Crystal	Symmetry	Method	Volume [Å³ per atom]
Mg2Pt3O8	P63mc	DFT-r2SCAN	11.4